First-principles data

[r2SCAN-D4//ωB97X-D3(BJ)] process GeClI3(g) + e⁻ → GeI3(g) + Cl⁺(g) + 2e⁻ (remark: not checked against measurements): thermodynamic energy threshold E_thr at 0 K = 16.41 eV
[B2GP-PLYP-D3(BJ)//ωB97X-D3(BJ)] dissociative electron attachment to gas-phase CHF2CF2CHF2 yielding CHF2CFCHF2⁻ + F, parent molecule: 1,1,2,2,3,3-hexafluoropropane (remark: not checked against measurements): thermodynamic energy threshold E_thr at 0 K = 2.93 eV
[ωB97M-V//ωB97X-D3(BJ)] process SiF2I(g) + e⁻ → SiF2(g) + I⁺(g) + 2e⁻ (remark: not checked against measurements): thermodynamic energy threshold E_thr at 0 K = 11.24 eV
[ωB97M-V//ωB97X-D3(BJ)] dissociative electron capture by BaH to give Ba + H⁻ in the gas phase (remark: not checked against measurements): thermodynamic energy threshold E_thr at 0 K = 1.22 eV
[B2GP-PLYP-D3(BJ)//ωB97X-D3(BJ)] dissociative electron attachment to gas-phase GaHI yielding GaI⁻ + H (remark: not checked against measurements): thermodynamic energy threshold E_thr at 0 K = 0.53 eV
[PBE0-D3(BJ)//ωB97X-D3(BJ)] dissociative electron attachment to gas-phase RuF(CO)4 yielding Ru(CO)4⁻ + F (remark: not checked against measurements): thermodynamic energy threshold E_thr at 0 K = 1.46 eV
[CCSD(T)//ωB97X-D3(BJ)] dissociative electron ionisation of an isolated Ir(O)H2 molecule into Ir(O)H⁺, atomic hydrogen and 2 outgoing electrons (remark: not checked against measurements; some of this molecule's thresholds have a large triples correction): thermodynamic energy threshold E_thr at 0 K = 12.28 eV
[PBE0-D3(BJ)//ωB97X-D3(BJ)] electron-induced dipolar dissociation (DD) of an isolated PbBr molecule into Pb⁺ and Br⁻ (remark: not checked against measurements): thermodynamic energy threshold E_thr at 0 K = 6.65 eV
[r2SCAN-D4//ωB97X-D3(BJ)] gas-phase ion-pair dissociation e⁻ + ZnF(OH) → Zn(OH)⁺ + F⁻ + e⁻ (remark: not checked against measurements): thermodynamic energy threshold E_thr at 0 K = 10.78 eV
[B2GP-PLYP-D3(BJ)//ωB97X-D3(BJ)] gas-phase dissociative ionization e⁻ + Ni(CO)3(thf) → Ni(CO)2(thf) + CO⁺ + 2 e⁻, thf: tetrahydrofuran (remark: not checked against measurements): thermodynamic energy threshold E_thr at 0 K = 15.40 eV
[PBE0-D3(BJ)//ωB97X-D3(BJ)] dissociative electron capture by YO to give Y + O⁻ in the gas phase (remark: not checked against measurements; an atom's spin-orbit lowering may be too small): thermodynamic energy threshold E_thr at 0 K = 5.76 eV
[PBE0-D3(BJ)//ωB97X-D3(BJ)] electron-impact ion-pair formation from gas-phase Ni(OH) giving Ni⁺ + OH⁻ (remark: not checked against measurements; the double hybrid and the other functionals disagree): thermodynamic energy threshold E_thr at 0 K = 9.48 eV
[B2GP-PLYP-D3(BJ)//ωB97X-D3(BJ)] gas-phase dissociative electron attachment e⁻ + TiF4(SMe2) → TiF3(SMe2)⁻ (as loosely held pieces) + F (remark: not checked against measurements): thermodynamic energy threshold E_thr at 0 K = 5.14 eV
[B2GP-PLYP-D3(BJ)//ωB97X-D3(BJ)] SiH2(NC4H8) + H⁻ channel of DEA to gaseous SiH3(NC4H8), ligand: pyrrolidino (remark: not checked against measurements): thermodynamic energy threshold E_thr at 0 K = 3.17 eV
[ωB97M-V//ωB97X-D3(BJ)] gas-phase ion-pair formation e⁻ + SnH2(CF3) → SnH2⁺ (as loosely held pieces) + CF3⁻ + e⁻ (remark: not checked against measurements): thermodynamic energy threshold E_thr at 0 K = 7.60 eV
[ωB97M-V//ωB97X-D3(BJ)] process MnO3(g) + e⁻ → MnO2(g) + O⁺(g) + 2e⁻ (remark: not checked against measurements; unsure, as CCSD(T) disagrees; the double hybrid and the other functionals disagree): thermodynamic energy threshold E_thr at 0 K = 17.26 eV
[B2GP-PLYP-D3(BJ)//ωB97X-D3(BJ)] process SOBr(g) + e⁻ → SO(g) + Br⁺(g) + 2e⁻ (remark: not checked against measurements): thermodynamic energy threshold E_thr at 0 K = 13.37 eV
[r2SCAN-D4//ωB97X-D3(BJ)] O atom elimination upon electron attachment to isolated BrNO yielding NBr⁻ as fragments held weakly together (remark: not checked against measurements): thermodynamic energy threshold E_thr at 0 K = 4.41 eV
[PBE0-D3(BJ)//ωB97X-D3(BJ)] gas-phase ion-pair formation e⁻ + ZnEt(OEt) → Zn(OEt)⁻ + C2H5⁺ + e⁻ (remark: not checked against measurements): thermodynamic energy threshold E_thr at 0 K = 9.37 eV
[r2SCAN-D4//ωB97X-D3(BJ)] gas-phase dissociative electron attachment e⁻ + W(CO)5(NCMe) → W(CO)4(NCMe)⁻ + CO, NCMe: acetonitrile (remark: not checked against measurements): thermodynamic energy threshold E_thr at 0 K = 0.46 eV
[B2GP-PLYP-D3(BJ)//ωB97X-D3(BJ)] the gas-phase ion-pair formation e⁻ + BMeBr → BMe⁺ + Br⁻ + e⁻ (remark: not checked against measurements): thermodynamic energy threshold E_thr at 0 K = 8.72 eV
[B2GP-PLYP-D3(BJ)//ωB97X-D3(BJ)] process CrO2(OH)2(g) + e⁻ → CrO(OH)2(g) + O⁺(g) + 2e⁻ (remark: not checked against measurements; the double hybrid and the other functionals disagree; spin-contaminated): thermodynamic energy threshold E_thr at 0 K = 19.67 eV
[B2GP-PLYP-D3(BJ)//ωB97X-D3(BJ)] gas-phase dissociative electron attachment e⁻ + GeCl3(NMe2) → GeCl2(NMe2) + Cl⁻ (remark: not checked against measurements): thermodynamic energy threshold E_thr at 0 K = 0.24 eV
[r2SCAN-D4//ωB97X-D3(BJ)] gas-phase dissociative electron attachment e⁻ + Ti(vinyl)Cl3 → TiCl3⁻ + C2H3 (remark: not checked against measurements): thermodynamic energy threshold E_thr at 0 K = 0.78 eV